Task: estimate the HSE06 result for Al16Ti7OsO40 [Pmm2, no. 25] (remark: the magnetic order is undecided).
Answer: net moment 0.0 μB/atom

Task: estimate the r2SCAN result for Cs4BaSrTh2O8(001) [C2/m, no. 12].
Answer: semilocal ionisation energy 1.71 eV and semilocal electron affinity -0.92 eV

Task: estimate the r2SCAN result for TaV13S26 [P-3, no. 147].
Answer: bulk modulus 48 GPa

Q: What does r²SCAN+rVV10 give for the (20-1) surface of Li4Ca3Si2N6 [C2/m]?
A: The surface energy is 0.9 J/m2.

Q: What does r2SCAN give for Zn3CoSe4(001) [I-42m, no. 121]?
A: The surface energy is 0.6 J/m2.

Task: estimate the r2SCAN result for Fe6NiGaN [F-43m, no. 216].
Answer: volume 11 Å³/atom

Q: What does r2SCAN give for Mo23Rh4Al3 [P4/nmm, no. 129]?
A: The energy of formation is -0.2 eV/atom.

Task: estimate the r²SCAN+rVV10 result for scheelite-type silver(I) perrhenate(211).
Answer: surface energy 0.5 J/m2

Task: estimate the r²SCAN+rVV10 result for LiInI2(211) [I-42d, no. 122] (remark: perhaps lowered by a distortion).
Answer: surface energy 0.2 J/m2

Q: What does r2SCAN give for Y7HfB16 [P6/mmm, no. 191]?
A: The energy of formation is -0.7 eV/atom.

Task: estimate the r²SCAN+rVV10 result for wurtzite AlAs [P63mc].
Answer: energy of formation -0.6 eV/atom
In experiments on AlAs (cubic, F-43m), the formation enthalpy is -116.3 kJ/mol (298 K).

Q: What does LDA give for YGe3 [Cmcm, no. 63]?
A: The energy of formation is -0.6 eV/atom.

Task: estimate the r2SCAN result for the (110) surface of Zr3Sb [I-4].
Answer: surface energy 1.4 J/m2

Task: estimate the HSE06 result for SnHPO3 (stannous phosphite) [P-1, no. 2].
Answer: calculated least direct gap 4.86 eV and calculated band gap with spin-orbit coupling 4.25 eV

Task: estimate the HSE06+D3 result for Li2Ca5(CO3)6·2H2O [P21/c].
Answer: calculated least direct gap 7.09 eV, density 2.55 g/cm³ and energy above competing phases 21 meV/atom

Task: estimate the r²SCAN+rVV10 result for the (110) surface of SiBrCl [Cmcm].
Answer: surface energy 0.1 J/m2